Calculated properties

[DFT-PBEsol] La2PtCuGe4 (lanthanum platinum copper germanide) in Amm2, (010) surface, 8.7 Å film: density of states within about 0.2 eV of the Fermi level = 0.524 states/eV per atom
[vdW-DF-C09] ReCr2O6 (rhenium chromium oxide) in P42/mnm, (100) surface, 9.0 Å film: work function = 5.32 eV
[HSE12s] BeZnTe2 in P3m1, (11-20) surface, 4.1 Å film: calculated band gap = 3.68 eV
[DFT-PBEsol] Mn3Co4Al intermetallic in I4/mmm, neutral point defect Mn_Co, 32-atom cell, from the pure elements (remark: doubtful): formation energy = 0.13 eV
[hybrid DFT (HSE06)] In5N3P2 in R3m, (11-20) surface, 3.7 Å film: ionization potential = 5.90 eV
[hybrid DFT (HSE06)] TaV2 intermetallic in P63/mmc (remark: doubtful: it includes the strain energy of another functional's geometry): formation energy = -0.19 eV per atom
[r²SCAN+D3(BJ)-ATM] RbIO3 in Pmn21, point defect F_O (2-fold site), 1 in 24: net spin moment of the cell = 1 μB, largest spin moment on one atom = 0.149 μB
[HSE06+D3(BJ)] AgNCO in P21/m, Se substituting for N, 1 in 12 (remark: doubtful: it includes the strain energy of another functional's geometry): substitution energy = 2.85 eV
[hybrid DFT (HSE06)] YScPd intermetallic in P31m, neutral point defect Sc_Y, 27-atom cell: density of states within about 0.4 eV of the Fermi level = 0.805 states/eV per atom
[DFT-PBEsol] Al4CO4 in Cmc21, (110) surface, 9.6 Å film: electron affinity = 4.13 eV
[hybrid DFT (HSE06)] Fe4Pt2Pd3 intermetallic in C2/m, (100) surface, 4.0 Å film: net magnetic moment = 1.77 μB per atom
[hybrid DFT (HSE06)] Cs2TeI4 in I4/mmm, (101) surface, 6.4 Å film: mean distance to the nearest neighbour = 3.240 Å, distance between the film's outermost nuclei = 3.361 Å, shortest distance between two atoms = 2.975 Å
[hybrid DFT (HSE06)] Mn2ZnC (manganese zinc carbide) in R-3m, point defect Ge_C, 1 in 7 (remark: doubtful): net spin moment of the cell = 43.99 μB
[r²SCAN+D4] ordered AlP0.5As0.5 in P3m1, neutral point defect Vac_P (site 2 of 4), 64-atom cell (remark: doubtful: the moment doesn't fit the electron count, so bands are partly filled on this k-mesh): net spin moment of the cell = 0.778 μB, largest spin moment on one atom = 0.078 μB
[PET-OMat-S (machine-learned potential)] Mg3Y3Cu2Ga in P-62m: elastic constant C44 = 38.61 GPa, Poisson's ratio (Hill average) = 0.337, longitudinal speed of sound in a polycrystal = 4.361 km/s, transverse speed of sound in a polycrystal = 2.164 km/s, elastic Debye temperature = 257.9 K
[r²SCAN+D3(BJ)] ZrSSe in P63mc, point defect Bi_S, 1 in 8 (remark: doubtful: the moment doesn't fit the electron count, so bands are partly filled on this k-mesh): net spin moment of the cell = 0.556 μB, largest spin moment on one atom = 0.218 μB
[r²SCAN+SOC] Ti3NbMn4 intermetallic in Pmmm, vanadium-on-titanium substitution (14-fold site), 1 in 12: density of states within about 0.4 eV of the Fermi level = 0.962 states/eV per atom
[DFT (r2SCAN)] Ti2ZnO in Cmcm, (001) surface, 8.2 Å film: mean distance to the nearest neighbour = 2.177 Å, distance between the film's outermost nuclei = 6.797 Å, shortest distance between two atoms = 2.061 Å
[DFT (r2SCAN)] zincblende GaN, point defect Cu_Ga, 1 in 16: net spin moment of the cell = 2 μB, largest spin moment on one atom = 0.705 μB
[BLYP] Cs2MnBr6 (cesium manganese bromide) in Fm-3m, (110) surface, 11.2 Å film: ionization potential = 5.67 eV
[DFT-PBEsol] ordered Cs0.25K0.75AgF3 in P422: density of states within about 0.4 eV of the Fermi level = 0.269 states/eV per atom, energy of mixing from CsAgF3 and KAgF3 in the I4/mcm structure = 0.338 meV/atom
[DFT (r2SCAN)] Pd2InF8 (palladium indium fluoride) in C2/m, neutral point defect H_i, 33-atom cell: largest shift of a host atom = 0.387 Å
[DFT-PBEsol] Fe8Co in I4/mmm: elastic constant C13 = 160.5 GPa, elastic constant C33 = 312.0 GPa, elastic constant C44 = 121.6 GPa, largest spin moment on one atom = 2.405 μB, Poisson's ratio (Hill average) = 0.293, longitudinal speed of sound in a polycrystal = 6.350 km/s
[r²SCAN+rVV10] Ta3W3B4 (tantalum tungsten boride) in Cm, point defect N_B (site 1 of 3), 1 in 12: substitution energy = 2.06 eV